First-principles data

[r2SCAN meta-GGA] NbAsSe₅, point defect Mo_Nb in a sheet, substitution level 1/4: workfunction = 4.8 eV
[HSE12s+SOC] (001)-oriented LaRhSi surface [P2₁3], film 12.7 angstroms in thickness: computed energy gap = 0.0 eV [expt.: bulk LaRhSi (cubic, P213): band gap 0 eV (a metal, no gap)]
[DFT (PBEsol)] Cu5Zn6 [Immm], neutral Zn-on-Cu antisite (site 2 of 3), 33-atom cell: mean radial shift ⟨Δr⟩ of the defect's first neighbours (negative if inward) = 0.034 Å, max. displacement of host atoms = 0.076 Å
[DFT (PBEsol)] BaSbAs2 [C2/m], neutral Ba vacancy, 32-atom cell, from the pure elements: E_form = 3.7 eV